Within r2SCAN meta-GGA, HfS₂ (Fd3̄m) is found to have a volume of 23.1 Å³/atom.

An Au-on-Zn substitution in chalcopyrite ZnSiAs₂ (I4̄2d) (on 1 of 16 sublattice sites) was studied in PET-MAD-S 1.6 (machine-learned potential), where its substitution energy equals 1.29 eV.

A Sn-on-Ga substitution in SrZn₃Ga (I4mm) (on 1 of 5 sublattice sites) was studied in GAM, where its density of electronic states g(E) within roughly 0.4 eV on either side of the Fermi level equals 0.464 states/eV per atom.

Within DFT (PBEsol), Cr substituting for Au in Au3Cu (Pm-3m) (4.17% Cr) is found to have a unit-cell edge length a of 3.969 Å, a mean dopant-site bond length (CN = 12) of 2.773 Å and an atomic volume change ΔΩ/Ω0 of -0.443 %.